We ran r²SCAN+U and HSE06 on V3InO8 (space group #1) (remark: signs depend on the cell's orientation) and found that its piezoelectric matrix element d31 (strain-charge form) is 3.8 pC/N, its piezoelectric matrix element d32 (strain-charge form) is -1.2 pC/N, its piezoelectric matrix element d33 (strain-charge form) is -2.8 pC/N, its piezoelectric matrix element d34 (strain-charge form) is -3.0 pC/N, its piezoelectric matrix element d35 (strain-charge form) is -0.9 pC/N and its piezoelectric matrix element d36 (strain-charge form) is -0.4 pC/N.
When ZnInF4 (space group P1) is calculated with r2SCAN (remark: signs depend on the cell's orientation), the piezoelectric matrix element d31 (strain-charge form) is -0.8 pC/N, the piezoelectric matrix element d32 (strain-charge form) is 1.1 pC/N, the piezoelectric matrix element d33 (strain-charge form) is -0.2 pC/N, the piezoelectric matrix element d34 (strain-charge form) is 1.1 pC/N, the piezoelectric matrix element d35 (strain-charge form) is -2.3 pC/N and the piezoelectric matrix element d36 (strain-charge form) is -1.6 pC/N.
We ran r²SCAN+rVV10 and r²SCAN on ordered W0.5Mo0.5Se2 (space group #187) (remark: signs depend on the cell's orientation) and found that its piezoelectric matrix element d22 (strain-charge form) is 0.6 pC/N.
We ran r²SCAN+rVV10 and r²SCAN on Ga2MgTe2Se2 (space group #1) (remark: signs depend on the cell's orientation) and found that its piezoelectric matrix element d31 (strain-charge form) is -0.7 pC/N, its piezoelectric matrix element d32 (strain-charge form) is 0.8 pC/N, its piezoelectric matrix element d33 (strain-charge form) is 0.1 pC/N, its piezoelectric matrix element d34 (strain-charge form) is 2.1 pC/N, its piezoelectric matrix element d35 (strain-charge form) is 0.6 pC/N and its piezoelectric matrix element d36 (strain-charge form) is -6.2 pC/N.